1. (010) ordered PbS$_{0.2}$Se$_{0.4}$Te$_{0.4}$ surface (space group I4mm), 9.3 Å slab: PET-OMat-S (machine-learned potential) surface energy γ 0.16 J/m2
2. (110) B1 H3 Na1 surface (space group P-1), 11.2 Å slab: DFT-PBEsol surface energy γ 0.17 J/m2
3. (100) ordered Mg$_{0.4}$Zn$_{0.6}$S$_{0.8}$Se$_{0.2}$ surface (space group Imm2), 7.8 Å slab: DFT-PBEsol surface energy γ 0.50 J/m2
4. (10-10) Ba1 Ge1 Ni2 surface (space group P6$_3$/mmc), 7.1 Å slab: DFT (LDA) (remark: doubtful: it includes the strain energy of another functional's geometry) surface energy γ 1.67 J/m2
5. (11-20) ordered V$_2$In$_{0.5}$Al$_{0.5}$C surface (space group P-6m2), 7.3 Å slab: DFT-r2SCAN surface energy γ 2.61 J/m2
6. (100) Al1 Ga2 Zr1 surface (space group I-4m2), 3.9 Å slab: DFT-HSE06 (remark: doubtful: it includes the strain energy of another functional's geometry) surface energy γ 1.68 J/m2
7. BaCuBi (space group P-6m2), (11-20) surface, 11.6 Å film: HISS (remark: doubtful: it includes the strain energy of another functional's geometry) surface energy γ 0.64 J/m2
8. (010) ordered In$_{0.25}$Ga$_{0.75}$As$_{0.25}$Sb$_{0.75}$ surface (space group Cm), 13.8 Å slab: DFT-HSE06 (remark: doubtful: it includes the strain energy of another functional's geometry) surface energy γ 0.32 J/m2
9. (001) Nb2 Sn3 surface (space group Cmce), 10.6 Å slab: DFT-r2SCAN surface energy γ 1.40 J/m2
10. Cu3SbTe4 (space group I-42m), (100) surface, 12.1 Å film: DFT-HSE06 (remark: doubtful: it includes the strain energy of another functional's geometry) surface energy γ 0.46 J/m2
11. Ba2CaAg2S4 (space group C2/m), (010) surface, 4.0 Å film: DFT-HSE06 surface energy γ 0.43 J/m2
12. K2NiCl4 (space group I4/mmm), (001) surface, 15.0 Å film: DFT-PBEsol (remark: doubtful) surface energy γ 0.09 J/m2
13. BaCaZn (space group P4/nmm), (110) surface, 8.1 Å film: DFT-PBEsol surface energy γ 0.50 J/m2
14. (110) Cr3 V5 surface (space group P4/mmm), 10.2 Å slab: DFT-PBEsol surface energy γ 3.01 J/m2
15. (11-20) Al3 Cu4 surface (space group R3m), 5.4 Å slab: PET-OMat-S (machine-learned potential) surface energy γ 1.21 J/m2
16. (010) Fe1 Pt3 V2 surface (space group Cmmm), 17.0 Å slab: DFT-r2SCAN (remark: not the ground state; doubtful: the cells may be in different spin or electronic states, so their differences needn't come from the stated change) surface energy γ 2.47 J/m2